Se-site H in free-standing 1T-PtSe2 single layer by rev-vdW-DF2 (remark: depends on the cell's size; not checked against measurements) -> ΔH_f(q = 0) vs H2 gas and solid Se 1.81 eV
an adatom of Na on free-standing monolayer 2H-MoTe2 by r²SCAN+rVV10 (remark: not checked against measurements) -> zero-charge defect formation energy, bcc sodium metal reservoir -0.07 eV
Ti substitutional at the S site of freestanding single-layer 2H-WS2 by rev-vdW-DF2 (remark: a lower bound, as the guest's own compounds aren't counted; not checked against measurements) -> neutral defect formation energy under W-rich conditions, with μ_Ti referenced to hcp Ti 1.88 eV, neutral defect formation energy under S-rich conditions, with μ_Ti referenced to hcp Ti 3.13 eV
Hf substitutional at the Mo site of freestanding single-layer 2H-MoSe2 by r²SCAN+rVV10 (remark: a lower bound, as the guest's own compounds aren't counted; not checked against measurements) -> neutral defect formation energy under Mo-rich conditions, with μ_Hf referenced to hcp Hf -0.60 eV, neutral defect formation energy under Se-rich conditions, with μ_Hf referenced to hcp Hf -2.64 eV
Hf-site Cr in free-standing 1T-HfSe2 single layer by rev-vdW-DF2 (remark: depends on the cell's size; not checked against measurements) -> formation energy when neutral (from bcc Cr and hcp Hf) 2.87 eV
Ta on Mo's site in free-standing monolayer 2H-MoS2 by rev-vdW-DF2 (remark: a lower bound, as the guest's own compounds aren't counted; not checked against measurements) -> E_f (q = 0, Mo-rich, μ_Ta = μ(bcc Ta)) -0.19 eV, E_f (q = 0, S-rich, μ_Ta = μ(bcc Ta)) -2.87 eV
S-site P in free-standing 1T-HfS2 single layer by rev-vdW-DF2 (remark: a carrier spreads over the cell; a lower bound, as the guest's own compounds aren't counted; not checked against measurements) -> charge-neutral formation energy, Hf-rich limit, P from black phosphorus 0.52 eV, charge-neutral formation energy, S-rich limit, P from black phosphorus 2.88 eV
C on Se's site in free-standing monolayer WSe2 (2H) under 2% biaxial compression by r²SCAN+rVV10 (remark: not checked against measurements) -> formation energy when neutral (from graphite and solid Se) 3.01 eV